First-principles data

Q: What does Boltzmann equation in r2SCAN, with Ca's mass set to 87.6 give for CaAs2O6 (space group P-31m) (temperature: 300, mass of: Ca, mass: 87.6)?
A: The mean lattice thermal conductivity at 300 K by the Boltzmann equation in r2SCAN, with one element's mass changed is 14.83 W/(m K), the lattice thermal conductivity in its best direction at 300 K by the Boltzmann equation in r2SCAN, with one element's mass changed is 18.22 W/(m K), the lattice thermal conductivity in its worst direction at 300 K by the Boltzmann equation in r2SCAN, with one element's mass changed is 8.03 W/(m K), the ratio of the best direction's lattice thermal conductivity to the worst's at 300 K by the Boltzmann equation in r2SCAN, with one element's mass changed is 2.27, the mean lattice thermal conductivity with one isotope of each element at 300 K by the Boltzmann equation in r2SCAN, with one element's mass changed is 15.08 W/(m K) and the mean width of the phonons, as a share of their frequency, at 300 K by the Boltzmann equation in r2SCAN, with one element's mass changed is 0.84 %.